First-principles data

Task: estimate the r2SCAN result for YTi2Ga2 (I4/mmm).
Answer: permittivity at 633 nm (ε1) 0.96 and permittivity at 633 nm (ε2) 13

Task: estimate the r2SCAN result for PdAu4In2 (Cmmm).
Answer: permittivity at 633 nm (ε1) -9.7 and permittivity at 633 nm (ε2) 14

Task: estimate the r2SCAN result for Zr6In2Al (P-62m).
Answer: permittivity at 633 nm (ε1) -3.3 and permittivity at 633 nm (ε2) 18

Task: estimate the r2SCAN result for YAgAu3 (P21/m).
Answer: permittivity at 633 nm (ε1) -6.4 and permittivity at 633 nm (ε2) 14

Task: estimate the r2SCAN result for Mg2RhAu4 (I4/mmm).
Answer: permittivity at 633 nm (ε1) -6.7 and permittivity at 633 nm (ε2) 17

Task: estimate the r2SCAN result for YZrCu (Cmcm).
Answer: permittivity at 633 nm (ε1) -5.9 and permittivity at 633 nm (ε2) 19

Q: What does r2SCAN give for CaInGaSn (Pmmm)?
A: The permittivity at 633 nm (ε1) is -24 and the permittivity at 633 nm (ε2) is 19.

Task: estimate the r2SCAN result for Sc2GaB2 (Cmmm).
Answer: permittivity at 633 nm (ε1) 5.3 and permittivity at 633 nm (ε2) 13